With r2SCAN, for the best-conducting or the mean polarisation, we obtain for Cs2RbO (P-3m1) (remark: above a zero of ε1 at 1.22 eV that is too damped to count) a lowest plasmon energy for the most conductive or the average polarisation of 2.15 eV.

With r2SCAN, for the best-conducting or the mean polarisation, we obtain for LuScTe2 (R-3m) (remark: above a zero of ε1 at 2.25 eV that is too damped to count) a lowest plasmon energy for the most conductive or the average polarisation of 16.54 eV.

Calculations on K6O (I4/mmm) with r2SCAN, for the best-conducting or the mean polarisation yield a lowest plasmon energy for the most conductive or the average polarisation of 3.08 eV.

With r2SCAN, for the best-conducting or the mean polarisation, we obtain for W3O7N (Amm2) a lowest plasmon energy for the most conductive or the average polarisation of 1.76 eV.

With r2SCAN+D4, for the best-conducting or the mean polarisation, we obtain for 1T-titanium diselenide (remark: above a zero of ε1 at 0.35 eV that is too damped to count) a lowest plasmon energy for the most conductive or the average polarisation of 6.97 eV.

With r2SCAN, for the best-conducting or the mean polarisation, we obtain for Cd2B9N9 (P2/m) (wavelength: 633, thickness: 10) a lowest plasmon energy for the most conductive or the average polarisation of 2.69 eV.

Calculations on Ca4InPb3 (Im-3m) with r2SCAN, for the best-conducting or the mean polarisation yield a lowest plasmon energy for the most conductive or the average polarisation of 11.93 eV.

With r2SCAN, for the best-conducting or the mean polarisation, we obtain for Ca3Y2As3 (P63/mcm) (remark: above a zero of ε1 at 1.23 eV that is too damped to count) a lowest plasmon energy for the most conductive or the average polarisation of 9.35 eV.

With r2SCAN+rVV10, for the best-conducting or the mean polarisation, we obtain for Ba3LaZr2Ti2N8 (Cm) a lowest plasmon energy for the most conductive or the average polarisation of 0.97 eV.

Calculations on Y3GeSi5 (P-62m) with r2SCAN, for the best-conducting or the mean polarisation yield a lowest plasmon energy for the most conductive or the average polarisation of 15.83 eV.

With r2SCAN, for the best-conducting or the mean polarisation, we obtain for ScHfN2 (P63/mmc) (remark: above a zero of ε1 at 0.96 eV that is too damped to count) a lowest plasmon energy for the most conductive or the average polarisation of 14.37 eV.

With r2SCAN, for the best-conducting or the mean polarisation, we obtain for Co3RhSi8 (Pm-3m) (remark: above a zero of ε1 at 1.92 eV that is too damped to count) a lowest plasmon energy for the most conductive or the average polarisation of 20.87 eV.

Calculations on Sr3LaTiNb3O12 (R-3m) with r2SCAN, for the best-conducting or the mean polarisation yield a lowest plasmon energy for the most conductive or the average polarisation of 2.23 eV.

Calculations on YCu3Ga2 (P6/mmm) with r2SCAN, for the best-conducting or the mean polarisation (remark: above a zero of ε1 at 2.68 eV that is too damped to count) yield a lowest plasmon energy for the most conductive or the average polarisation of 14.19 eV.

With r2SCAN, for the best-conducting or the mean polarisation, we obtain for Y8CuP5S3 (P63/mmc) (remark: above a zero of ε1 at 1.56 eV that is too damped to count) a lowest plasmon energy for the most conductive or the average polarisation of 17.06 eV.

With r2SCAN+D4, for the best-conducting or the mean polarisation, we obtain for PtAuTe4 (P-3m1) (wavelength: 633, thickness: 10) (remark: above a zero of ε1 at 6.00 eV that is too damped to count) a lowest plasmon energy for the most conductive or the average polarisation of 18.24 eV.

With r2SCAN, for the best-conducting or the mean polarisation, we obtain for IrIn2 (Fddd) (remark: above a zero of ε1 at 2.33 eV that is too damped to count) a lowest plasmon energy for the most conductive or the average polarisation of 13.08 eV.

Calculations on CuGe2AsTe (P21/c) with r2SCAN+rVV10, for the best-conducting or the mean polarisation (remark: above a zero of ε1 at 1.38 eV that is too damped to count) yield a lowest plasmon energy for the most conductive or the average polarisation of 16.38 eV.

With r2SCAN, for the best-conducting or the mean polarisation, we obtain for MgWC2 (R-3m) (remark: above a zero of ε1 at 0.70 eV that is too damped to count) a lowest plasmon energy for the most conductive or the average polarisation of 21.62 eV.

With r2SCAN, for the best-conducting or the mean polarisation, we obtain for LiGe (I41/amd) a lowest plasmon energy for the most conductive or the average polarisation of 15.82 eV.

With r2SCAN, for the best-conducting or the mean polarisation, we obtain for NiBeSi (Pnma) (remark: above a zero of ε1 at 1.14 eV that is too damped to count) a lowest plasmon energy for the most conductive or the average polarisation of 20.60 eV.

With r2SCAN, for the best-conducting or the mean polarisation, we obtain for Mg2PtGa (F-43m) a lowest plasmon energy for the most conductive or the average polarisation of 1.70 eV.

With r2SCAN, for the best-conducting or the mean polarisation, we obtain for CuAl2 (copper dialuminide) (Immm) a lowest plasmon energy for the most conductive or the average polarisation of 16.31 eV.

Calculations on Y2BiO2 (I4/mmm) with r2SCAN, for the best-conducting or the mean polarisation yield a lowest plasmon energy for the most conductive or the average polarisation of 2.31 eV.

Calculations on Cu21OTe16 (P1) with r2SCAN, for the best-conducting or the mean polarisation (remark: above a zero of ε1 at 1.95 eV that is too damped to count) yield a lowest plasmon energy for the most conductive or the average polarisation of 15.74 eV.

Calculations on GeSb3Se6 (R3) with r2SCAN, for the best-conducting or the mean polarisation (remark: above a zero of ε1 at 0.33 eV that is too damped to count) yield a lowest plasmon energy for the most conductive or the average polarisation of 17.57 eV.

With r2SCAN, for the best-conducting or the mean polarisation, we obtain for Mg2Hg (I4/mmm) a lowest plasmon energy for the most conductive or the average polarisation of 9.34 eV.

With r2SCAN, for the best-conducting or the mean polarisation, we obtain for CaY2S3 (P-3m1) a lowest plasmon energy for the most conductive or the average polarisation of 2.56 eV.

With r2SCAN, for the best-conducting or the mean polarisation, we obtain for Cu3BS4 (P-43m) a lowest plasmon energy for the most conductive or the average polarisation of 2.21 eV.

With r2SCAN, for the best-conducting or the mean polarisation, we obtain for Ti6Ge2N9 (R-3m) a lowest plasmon energy for the most conductive or the average polarisation of 2.07 eV.

With r2SCAN, for the best-conducting or the mean polarisation, we obtain for K4NbO4 (P-421c) (wavelength: 633, thickness: 10) a lowest plasmon energy for the most conductive or the average polarisation of 1.37 eV and a photon energy at which the interband ε2 reaches 1 for the best-conducting or the mean polarization of 5.77 eV.

With r2SCAN+rVV10, for the best-conducting or the mean polarisation, we obtain for Tl3TaS2 (P-6m2) (remark: above a zero of ε1 at 4.49 eV that is too damped to count) a lowest plasmon energy for the most conductive or the average polarisation of 10.53 eV.